First-principles data

crystal & space group & case & theory & remark & result \\
\hline
amorphous In-Ga-Zn-O (In:Ga:Zn = 3:1:2) & - & O atom (bonded to 3 In at 2.03 to 2.09 Å), no defects, quench #3 & r2SCAN with semicore states & such values missed their lab check; a learned potential made the glass & quadrupole coupling C_Q of ¹⁷O 4.46 MHz \\
Cl-substituted SnO$_{2}$ (P42/mnm, O-site dopant fraction x = 2.08%, N_Cl = 1.1×10²¹ cm⁻³) & - & neutral dopants in a periodic supercell, undoped r2SCAN lattice parameters, C$_{2v}$ site symmetry, without SOC & HSE06 on r2SCAN geometries & not checked against measurements; another form is close in energy, and other methods may prefer it & band velocity relative to the undoped band's (corrected for the array's band folding, at the Fermi surface) 1.02; spectral weight kept by the unfolded band (at the Fermi surface) 97 %; share of the band on Cl (at the Fermi surface) 1.4 %; share of the band on the replaced atom before doping (at the Fermi surface) 0.9 % \\
Mo((CH3)3CN)(NH) adsorbed on Mo/N-terminated β-Mo2N(001) & - & - & RPBE//rev-vdW-DF2 & the same calculation in rev-vdW-DF2 missed its lab check; the program warned about an electronic state & formation energy (against Mo(s), CH4(g), NH3(g) and H2(g)) 3.60 eV \\
wurtzite ZnO & - & $\mathrm{V_{Zn}}$-mediated $\mathrm{In_{Zn}}$ diffusion, path: the lowest for long-range travel within one plane, charge -1 & r2SCAN & a rival form or path lies close; not checked against measurements & migration volume (positive if pressure raises the barrier) 2.2 Å³; slope of the migration barrier with tensile biaxial strain in the (001) plane 45 meV/%; slope of the migration barrier with tensile strain under uniaxial stress along [100] (minimum over orientations) 8 meV/%; slope of the migration barrier with tensile strain under uniaxial stress along [100] (maximum over orientations) 14 meV/% \\
alpha-quartz SiO$_{2}$ & - & hydrogen interstitial defect complexed with arsenic substituting for silicon, net magnetization 1 μB (q = -1), 0 μB (q = -2), metastable geometry for q = -1 & DD-r2SCAN & one charge is never the lowest (negative U); the pair isn't bound at some charges; such values missed their lab check & relaxation energy (charge -1, from the geometry of charge -2) 2.19 eV; relaxation energy (charge -2, from the geometry of charge -1) 2.16 eV \\
reaction Al(CH3CH(CH2)CH3)(EtCp)* → Al(CH3CH(CH2)CH3)* + (EtCp)* on Al/Ni-terminated NiAl(110) & - & - & RPBE//rev-vdW-DF2 & this method puts whole depositions too far uphill & reaction energy (each species adsorbed separately) 0.05 eV \\
monoclinic ZrO2 & P21/c & C on O's site, charge +1, spin 1/2, on the O site with 3 Zr at a mean 2.09 Å, about C1 symmetry, nucleus: O with 4 Zr at 2.12 to 2.30 Å, 2.6 Å from the atom with the most spin & PBEsol on HSE06 geometries & this charge is never the stable one; the sign means little, as η is near 1 & quadrupole coupling eQVzz/h of ¹⁷O 0.90 MHz \\
oxygen vacancy near the a-HfO$_{2}$/a-InGa$_{3}$Zn$_{2}$O$_{8}$ interface & - & mixed Hf/Zn coordination (2 Hf, 1 Zn), 0.9 Å inside a-HfO$_{2}$ from interface 2, E$_{F}$ at the top of the a-InGa$_{3}$Zn$_{2}$O$_{8}$ valence band, μ set by molecular O$_{2}$ & r2SCAN & one site in one model; not checked against measurements & formation energy (charge +1) 2.87 eV \\
2L BN (parallel, Ab/Bc) & - & with -4% biaxial strain applied, stacking notation starts at the bottom, capitals mark anions & HSE06 on r2SCAN+rVV10 geometries & not checked against measurements & valence band maximum relative to the vacuum above (at K) -6.343 eV; share of the valence band maximum on layer 1 from the bottom 100 %; share of the valence band maximum on layer 2 from the bottom 0.00 % \\
GaN (wurtzite), Sc content 8.33% of cation sites & - & zero external stress, single Ga$_{44}$Sc$_{4}$N$_{48}$ SQS cell, concerted ferroelectric switching via layered hexagonal geometry & PBEsol & not checked against measurements & switching barrier 389.2 meV per formula unit; energy of the reversed state relative to the start, with the dopants left in place 0.0 meV per formula unit \\
H-terminated Si(110) & - & reaction Ga(CH3)3(g) + H* → Ga(CH3)2* + CH4(g) (exchange with a surface group; the two bonds swap partners) at a surface Si atom, computational cell spanning 1.25 nm^2 & rev-vdW-DF2//r2SCAN+rVV10 & not checked against measurements & adsorption energy before reaction (negative if bound) -0.41 eV; reaction energy (from the separated reactants to the separated products) -0.84 eV; reaction energy (from the separated reactants to the adsorbed products, before desorption) -0.97 eV; desorption energy of the gaseous product 0.12 eV \\
gallium zinc oxide (amorphous, 2 Ga per 1 Zn) & - & O atom (neighbours Ga at 1.85 Å (which has 4 O), Ga at 1.92 Å (4 O), Ga at 1.96 Å (5 O); 2.21 Å from the defect) at an O vacancy (charge +2; the missing O was bonded to 3 Ga; nearest metals Ga at 2.0 Å, Ga at 2.2 Å, Ga at 2.4 Å, Zn at 3.1 Å and Ga at 3.1 Å) & r2SCAN ΔSCF & not checked against measurements; a learned potential made the glass; without the cell's charged background, about 0.2 eV higher per unit of positive charge & core-level O 1s binding-energy shift (relative to its element's mean in the defect-free film) 1.05 eV \\
atomic H adsorbed on AlN(10-10), with one NH2 on each top Al and one H on each top N & - & adsorbate density 1.08 nm^-2 & rev-vdW-DF2//r2SCAN+rVV10 & not checked against measurements; a self-trapped state could be lower & adsorption energy (negative if bound) -0.90 eV; adsorption energy (against half a free H2 molecule) 1.53 eV \\
low-density a-InGaZnO$_{4}$ (ρ = 5.53 g/cm³) & - & O atom (bonded to 1 In and 2 Ga; 3.73 Å from the defect) at interstitial H (charge -1; as a hydroxyl; nearest metals Ga at 2.4 Å, Zn at 2.5 Å, Ga at 2.7 Å, In at 2.9 Å and Zn at 3.0 Å) & r2SCAN & not checked against measurements; a learned potential made the glass; metals trap two of the electrons, and in HSE06 such forms are almost never as stable as charge +1; includes a lasting rearrangement of the glass; without the cell's charged background, about 0.2 eV higher per unit of positive charge; with the core hole its sign may differ & initial-state O 1s binding-energy shift (relative to its element's mean in the defect-free film) -0.34 eV; initial-state O 1s binding-energy shift (relative to the same atom without the defect) -0.28 eV \\
the gas-phase reaction SiF(OH)3 → SiF(OH)2 + OH & - & - & PBE0-D3(BJ) & - & Si-O distance to the leaving ligand in the reactant 1.627 Å; total Wiberg-Mayer bond order to the leaving ligand 0.79; relaxed force constant of the bond that breaks 504 N/m; Bader charge on the leaving ligand in the reactant -0.82 e; electronic dissociation energy to unrelaxed fragments 565 kJ/mol \\
HfSiO4 & I41/amd & Ti on Hf's site next to interstitial H, charge +1, C1 symmetry, local vibrational mode: the 2nd highest of 4, a bend or wag of H across its bond to O & r2SCAN & may lie within the host's longitudinal optical band & share of the mode's kinetic energy (on the defect's H) 0.84; share of the mode's kinetic energy (on an O 0.99 Å from the defect's H) 0.05; share of the mode's kinetic energy (on a nearby Si) 0.04; angle of the motion from the c axis (for the defect's H) 64 degrees \\
monoclinic HfO$_{2}$ & P2$_{1}$/c & iron substituting for hafnium, lowest-energy structure taken separately for each charge & HSE06 & not checked against measurements & transition level above valence band (-1/-2) 3.54 eV; pressure coefficient of the transition level's height above the valence band (-1/-2) 30 meV/GPa; pressure coefficient of the transition level's depth below the conduction band (-1/-2) -30 meV/GPa \\
aqueous complexation reaction [Ga(H$_{2}$O)$_{6}$]³⁺ + SO$_{3}$²⁻ = [Ga(SO$_{3}$)(H$_{2}$O)$_{5}$]⁺ + H$_{2}$O & - & ligand, in any protonation state: sulfite & ωB97M-V/C-PCM//B3LYP-D4 with no outer waters & the same calculation in ωB97M-V/SMD missed its lab check & log10 of the binding constant at 25 °C 40.1 \\
the gas-phase ion-pair formation e⁻ + SiFBr3 → SiFBr2⁺ + Br⁻ + e⁻ & - & - & CCSD(T)//ωB97X-D3(BJ) & not checked against measurements & thermochemical threshold energy at 0 K 8.55 eV \\
β-Si3N4 & P63/m & Os on Si's site, net spin 1 μB at charge -5 and 0 μB at charge -6 & HISS & an unsure charge correction & mass-weighted displacement ΔQ between the charge states (-5/-6) 1.17 amu^½ Å; largest displacement of an atom between the charge states (-5/-6) 0.08 Å \\
Al & Fm$\bar{3}$m & - & r2SCAN & - & bulk density of states at the Fermi level 0.375 states/(eV atom) \\
the aqueous equilibrium [InCl2(H2O)4]⁺ + Cl⁻ ⇌ [InCl3(H2O)3] + H2O & - & - & ωB97M-V/SMD//B3LYP-D4 with 12 explicit outer waters plus a DLPNO-CCSD(T) correction found without them & the same calculation in ωB97M-V/SMD missed its lab check; the method's mean absolute error on like measurements is 2.3 log units & log10 of the binding constant at 25 °C -3.2 \\
the reaction cyclo[C(C)CHCHC(CC)CHCH]* → cyclo[C(C)CCHC(CC)CHCH]* + H* on Ru(0001) & - & - & harmonic transition-state theory on RPBE//rev-vdW-DF2 & - & log10 of the forward rate constant in s⁻¹ (200 °C) 3.5; log10 of the forward rate constant in s⁻¹ (300 °C) 5.3; log10 of the forward rate constant in s⁻¹ (400 °C) 6.6; log10 of the backward rate constant in s⁻¹ (300 °C, per site at unit coverages) 8.0 \\
amorphous In-Ga-Zn-O (In:Ga:Zn = 3:1:1) & - & O atom (bonded to 2 In and 1 Ga at 1.90 to 2.13 Å), no defects, quench #2 & LAK on r2SCAN geometries & such values missed their lab check; a learned potential made the glass & quadrupole coupling C_Q of ¹⁷O 5.42 MHz \\